First-principles data

According to vdW-DF2, θ-TaN(0001) with a full layer of NH in the next N sites and adsorbed RuO₄ (1.12 intact molecules per nm²) (remark: an idealized termination; a bond of the surface opens) has a shortest adsorbate–surface O–Ta distance of 1.96 Å.